Compound	Symmetry	System	Method	Remark	Result
GaAlNAs	Pmn21	Zn substituting for Al, 1 in 8	HSE	-	DOS within ~0.4 eV of EF 0.049 states/eV per atom
SnAgAu6	P-6m2	V_Au^0 center (site 2 of 2), 24-atom cell, from the pure elements	GGA-PBEsol	-	defect formation energy 0.4 eV
ordered In0.8Ga0.2As0.4Sb0.6(010) slab	Imm2	8.9 Å film	HSE	-	ionisation energy 4.9 eV
ordered Cd0.25Zn0.75S0.75Se0.25	P3m1	Zn_Cd^0 center (next to 1 S and 3 Se), 48-atom cell	DD-r2SCANH	-	computed largest energy gap near the Fermi level 2.515 eV; computed gap between the highest occupied and lowest unoccupied levels 2.515 eV
Hg2Zn3S4Se	Cm	(010) surface, 3.9 Å film	r²SCAN	-	electron affinity χ 3.8 eV
SnNi2Y2	Immm	-	HSE	-	DOS within ~0.2 eV of EF 0.441 states/eV per atom
C15 Co2Ta	-	Ru_Co center, 1 in 16	PBEsol+DMFT	-	largest long-lived d-shell local moment in the paramagnetic state 0.296 Bohr magnetons; largest instantaneous d-shell moment m_inst 1.521 Bohr magnetons
PtCo2Hf3Ge3	Amm2	-	SevenNet-l3i5 (machine-learned potential)	-	volume 16 Å³/atom
Cu2IrMg4	-	(0001)-oriented slab, about 14 Å thick (on the ordered crystal's own axes), with In for the outermost Mg	v2-sregTM	-	DOS within ~0.2 eV of EF 0.445 states/eV per atom
LiGeBiTe3	P3m1	Pb_Bi center, 1 in 4	HSE	-	computed largest energy gap near the Fermi level 1.278 eV; computed gap between the highest occupied and lowest unoccupied levels 0.000 eV
KNaRu2O6	C2/c	Ba substituting for K, 1 in 4	optPBE-vdW	not the ground state	net spin magnetic moment per cell 6.928 Bohr magnetons; largest single-site spin moment (m_max) 0.601 Bohr magnetons
Al12Mo2NbTi	I4/mmm	Nb_Al^0 center (next to 8 Al and 4 Mo), 32-atom cell, from the pure elements	PET-OMat-S (machine-learned potential)	-	defect formation energy 0.4 eV
Sc10Ge3Te3	P-62m	neutral Sc-on-Te antisite, 32-atom cell, from the pure elements	vdW-DF3-opt2	doubtful: it includes the strain energy of another functional's geometry	defect formation energy 3.3 eV
B2 PtAl	Pm-3m	-	r²SCAN	-	volume 14 Å³/atom
FeB2O4	C2/c	-	HSE	not the ground state	computed largest energy gap near the Fermi level 3.554 eV; computed gap between the highest occupied and lowest unoccupied levels 3.554 eV; largest single-site spin moment (m_max) 3.613 Bohr magnetons
Pd10CdGaAs2	Pmmm	Ag substituting for Pd (next to 2 As), 5% Ag	GGA-PBEsol	doubtful: the average over energy may be far from the value at the Fermi level itself, and can even change the other way	DOS within ~0.4 eV of EF 0.238 states/eV per atom